Calculated properties

aqueous [Zn(NH3)3(OH)]⁺, tetrahedral, singlet by ωB97M-V/SMD//B3LYP-D4 with no outer waters -> net atomic charge of zinc from intrinsic atomic orbitals 1.52 e, IAO group charge q(NH₃), mean per ammine ligand 0.11 e, intrinsic atomic orbital (IAO) charge of the hydroxo ligand -0.85 e, net atomic charge of the most positive H from IAO population analysis 0.371 e
[Zn(C3H4N2)(H2O)5]²⁺(aq), octahedral, singlet, ligand bound by 1 ring N, protonated at ring N; ligand, in any protonation state: imidazole by ωB97M-V/SMD//B3LYP-D4 with no outer waters -> net atomic charge of zinc from intrinsic atomic orbitals 1.56 e, intrinsic atomic orbital charge on the imidazole ligand 0.12 e, mean q_IAO per H₂O ligand 0.06 e, net atomic charge of the most positive H from IAO population analysis 0.432 e
aqueous-phase [Zn(C6H5O)(H2O)5]+, octahedral, singlet, ligand bound by 1 phenolic O; ligand, in any protonation state: phenolate by ωB97M-V/SMD//B3LYP-D4 with no outer waters -> net atomic charge of zinc from intrinsic atomic orbitals 1.57 e, intrinsic atomic orbital charge on the phenolate ligand -0.87 e, mean q_IAO per H₂O ligand 0.06 e, net atomic charge of the most positive H from IAO population analysis 0.432 e
aqueous-phase [Zn(C7H6N2)(OH)(H2O)2]+, tetrahedral, singlet, ligand bound by 1 ring N, protonated at ring N; ligand, in any protonation state: benzimidazole by ωB97M-V/SMD//B3LYP-D4 with no outer waters -> net atomic charge of zinc from intrinsic atomic orbitals 1.55 e, intrinsic atomic orbital charge on the benzimidazole ligand 0.13 e, mean q_IAO per H₂O ligand 0.07 e, intrinsic atomic orbital (IAO) charge of the hydroxo ligand -0.82 e, net atomic charge of the most positive H from IAO population analysis 0.442 e
[Zn(C2O4)(H2O)4] in water, octahedral, singlet, ligand bound by 2 carboxyl O; ligand, in any protonation state: oxalate by ωB97M-V/SMD//B3LYP-D4 with no outer waters -> net atomic charge of zinc from intrinsic atomic orbitals 1.57 e, intrinsic atomic orbital charge on the oxalate ligand -1.82 e, mean q_IAO per H₂O ligand 0.06 e, net atomic charge of the most positive H from IAO population analysis 0.434 e
aqueous-phase [Zn(HSO4)(H2O)5]+, octahedral, singlet, ligand bound by 1 sulfuryl O, protonated at sulfuryl O; ligand, in any protonation state: sulfate by ωB97M-V/SMD//B3LYP-D4 with no outer waters -> net atomic charge of zinc from intrinsic atomic orbitals 1.57 e, intrinsic atomic orbital charge on the hydrogen sulfate ligand -0.93 e, mean q_IAO per H₂O ligand 0.07 e, net atomic charge of the most positive H from IAO population analysis 0.442 e
[Zn(C6H4O2)(OH)(H2O)]⁻ anion in water, distorted tetrahedral, singlet, ligand bound by 2 phenolic O; ligand, in any protonation state: catecholate by ωB97M-V/SMD//B3LYP-D4 with no outer waters -> net atomic charge of zinc from intrinsic atomic orbitals 1.53 e, intrinsic atomic orbital charge on the catecholate ligand -1.76 e, intrinsic atomic orbital (IAO) charge of the aqua ligand 0.05 e, intrinsic atomic orbital (IAO) charge of the hydroxo ligand -0.83 e, net atomic charge of the most positive H from IAO population analysis 0.434 e